Calculated properties

Formula & System & Functional & Remark & Result \\
\hline
tetragonal (P42/nmc) phase of Hf$_{0.5}$Zr$_{0.5}$O$_2$ doped with Ga on 12.5% of cation sites, with 3.12% of the O sites vacant for charge compensation & stress-free, one quasi-random Hf14Zr14Ga4O62 cell & r2SCAN+rVV10 & the tetragonal cell is distorted, and is tetragonal only on average & ⟨Z*⟩ of Ga 3.32 e; ⟨Z*⟩ of Hf 5.19 e; ⟨Z*⟩ of Zr 5.28 e; ⟨Z*⟩ of O -2.58 e \\
tetragonal (P42/nmc) phase of ZrO$_2$ doped with Ga on 6.25% of cation sites, with 1.56% of the O sites vacant for charge compensation & clamped to the polar phase's (001) plane at -1% biaxial strain, in its own lowest orientation, one quasi-random Zr30Ga2O63 cell & r2SCAN+rVV10 & - & ⟨Z*⟩ of Ga 3.33 e; ⟨Z*⟩ of Zr 5.39 e; ⟨Z*⟩ of O -2.67 e \\
GaN (wurtzite, P6_3mc) & (0001) film at 0% biaxial strain & r2SCAN+rVV10 & - & (Z*$_{11}$ + Z*$_{22}$)/2 of Ga, mean, with axis 3 along c 2.63 e; mean transverse (Born) effective charge Z*$_T$ of Ga for displacement and polarization along c 2.77 e; (Z*$_{11}$ + Z*$_{22}$)/2 of N, mean, with axis 3 along c -2.63 e; mean transverse (Born) effective charge Z*$_T$ of N for displacement and polarization along c -2.77 e \\
wurtzite GaN with Zn on 4.17% of the cation sites and O on 4.17% of the anion sites & stress-free, one quasi-random Ga46Zn2N46O2 cell & r2SCAN+rVV10 & - & (Z*$_{11}$ + Z*$_{22}$)/2 of Ga, mean, with axis 3 along c 2.64 e; mean transverse (Born) effective charge Z*$_T$ of Ga for displacement and polarization along c 2.77 e; (Z*$_{11}$ + Z*$_{22}$)/2 of Zn, mean, with axis 3 along c 1.90 e; mean transverse (Born) effective charge Z*$_T$ of Zn for displacement and polarization along c 2.08 e; (Z*$_{11}$ + Z*$_{22}$)/2 of N, mean, with axis 3 along c -2.61 e; mean transverse (Born) effective charge Z*$_T$ of N for displacement and polarization along c -2.74 e \\
wurtzite GaN with Sc on 50% of the cation sites & (0001) film at -1% biaxial strain, one quasi-random Ga24Sc24N48 cell & r2SCAN+rVV10 & - & (Z*$_{11}$ + Z*$_{22}$)/2 of Ga, mean, with axis 3 along c 2.75 e; mean transverse (Born) effective charge Z*$_T$ of Ga for displacement and polarization along c 2.84 e; (Z*$_{11}$ + Z*$_{22}$)/2 of Sc, mean, with axis 3 along c 3.06 e; mean transverse (Born) effective charge Z*$_T$ of Sc for displacement and polarization along c 3.28 e; (Z*$_{11}$ + Z*$_{22}$)/2 of N, mean, with axis 3 along c -2.91 e; mean transverse (Born) effective charge Z*$_T$ of N for displacement and polarization along c -3.06 e \\
wurtzite Ga$_{0.75}$Sc$_{0.25}$N doped with O (12.5% of anion sites), charge-compensated by cation vacancies (4.17% of cation sites) & stress-free, one quasi-random Ga34Sc12N42O6 cell & r2SCAN+rVV10 & - & (Z*$_{11}$ + Z*$_{22}$)/2 of Ga, mean, with axis 3 along c 2.69 e; mean transverse (Born) effective charge Z*$_T$ of Ga for displacement and polarization along c 2.78 e; (Z*$_{11}$ + Z*$_{22}$)/2 of Sc, mean, with axis 3 along c 3.08 e; mean transverse (Born) effective charge Z*$_T$ of Sc for displacement and polarization along c 3.20 e; (Z*$_{11}$ + Z*$_{22}$)/2 of N, mean, with axis 3 along c -2.74 e; mean transverse (Born) effective charge Z*$_T$ of N for displacement and polarization along c -2.75 e \\
ZrO$_2$:(Ga,Ta) in the polar Pca2₁ phase, on 6.25% and 6.25% of cation sites respectively & stress-free, one quasi-random Zr28Ga2Ta2O64 cell & r2SCAN+rVV10 & - & ⟨Z*⟩ of Ga 3.64 e; ⟨Z*⟩ of Zr 5.37 e; ⟨Z*⟩ of Ta 6.26 e; ⟨Z*⟩ of O -2.66 e \\
wurtzite GaN with 25% Mg and 25% Si on the cation sublattice & stress-free, one quasi-random Ga24Mg12Si12N48 cell & r2SCAN+rVV10 & - & (Z*$_{11}$ + Z*$_{22}$)/2 of Ga, mean, with axis 3 along c 2.63 e; mean transverse (Born) effective charge Z*$_T$ of Ga for displacement and polarization along c 2.76 e; (Z*$_{11}$ + Z*$_{22}$)/2 of Mg, mean, with axis 3 along c 1.88 e; mean transverse (Born) effective charge Z*$_T$ of Mg for displacement and polarization along c 2.00 e; (Z*$_{11}$ + Z*$_{22}$)/2 of Si, mean, with axis 3 along c 3.13 e; mean transverse (Born) effective charge Z*$_T$ of Si for displacement and polarization along c 3.20 e \\